compound, space group, case, theory, remark, largest local spin magnetic moment μ_spin [μ_B]
ScCrS3, R-3, -, v2-sregTM, -, 2.859
ZrMgGe₂O₇, #5, "neutral H interstitial defect, supercell of 33 atoms", r²SCAN, doubtful: two programs disagree under PBEsol, 0.649
(0001) AmCl₃ surface, #176, slab thickness = 6.2 Å, r²SCAN, -, 6.149
α-V2O5, Pmmn, "Mn substituting for V, 25% Mn", r²SCAN, doubtful, 1.651
Tl₂YLaS₄, #10, "neutral La-on-Tl antisite (site 1 of 2), supercell of 32 atoms", LAK, -, 0.476
NpBr₃, #176, -, HSE, -, 3.815
IrMg₃O₆, #148, -, vdW-DF-C09, "not the ground state; doubtful: the moment doesn't fit the electron count, so bands are partly filled on this k-mesh", 1.343
(001) FeF₂ surface, #60, slab thickness = 9.8 Å, GGA-PBEsol, not the ground state, 3.524
X1-Lu₂SiO₅, -, "Hf atom occupying a Lu lattice site (site 2 of 2), site fraction 1/8", r²SCAN, "doubtful: differences from other cells or methods may come from unequal k-meshes, smearings or other settings", 0.267
(11-20) V₃PO₇ surface, #160, slab thickness = 8.0 Å, GGA-PBEsol, -, 1.685
Cs2UO2Cl4, C2/m, "N substituting for O, 25% N", PBEsol+U+D4, "doubtful: differences from other cells or methods may come from unequal k-meshes, smearings or other settings", 0.353
PrTeCl, P4/nmm, -, HSE, -, 1.917